Calculated properties

According to HISS, C_O+H near the a-SiO₂/a-InGaZnO₄ interface (model 2) (6.6 Å into the amorphous InGaZnO4 from interface 1) (remark: one site in one model; a metastable level in HSE06; the glass itself may hold the carrier; a nearby site is lower; a lower state of another sort isn't counted; includes a wider rearrangement of the stack; its depth differs with its charge; the same calculation in HSE06 missed its lab check) has a +3/+2 trap level above the valence band edge of amorphous InGaZnO₄ of 0.34 eV.
According to TASK, C_O point defect close to the interface of amorphous HfO₂ on amorphous InGaZnO₄ (0.9 Å into the amorphous InGaZnO4 from interface 1) (remark: one site in one model; a metastable level in HSE06; the glass itself may hold the carrier; includes a wider rearrangement of the stack; the same calculation in HSE06 missed its lab check) has a +3/+2 trap level above the valence band edge of amorphous InGaZnO₄ of 1.94 eV.
At the HSE06 level, W_Ga point defect close to the interface of amorphous Al₂O₃ on amorphous InGaZnO₄ (0.6 Å into the amorphous InGaZnO4 from interface 2, at a site bonded to 5 O) (remark: one site in one model; one charge is only metastable; the glass itself may hold the carrier; not converged with the cell's size; an unsure charge correction) shows a +3/+2 trap level above the valence band edge of amorphous InGaZnO₄ of 2.99 eV, a depth of the (+3/+2) defect level below the conduction band edge of amorphous InGaZnO₄ of -0.36 eV, a +3/+2 trap level above the valence band edge of amorphous Al₂O₃ of 2.86 eV, a depth of the (+3/+2) defect level below the conduction band edge of amorphous Al₂O₃ of 2.58 eV, a +2/0 trap level above the valence band edge of amorphous InGaZnO₄ of 3.30 eV and a depth of the (+2/0) defect level below the conduction band edge of amorphous InGaZnO₄ of -0.67 eV.